DFT results

| Crystal | Space group | Case | expt. | Functional | Result |
|---|---|---|---|---|---|
| Ga2PSb | Cm | - | - | r2SCAN meta-GGA | atomic volume 24.2 A^3/atom |
| wurtzite AlN | P6_3mc, #186 | -2.25% equibiaxial strain in (11-20), other strain components zero | unstrained AlN (P63mc): refractive index 2.043 (extrapolated to infinite wavelength) | HSE06+BSE | refractive index n at 589 nm with electron-hole interaction 2.186 |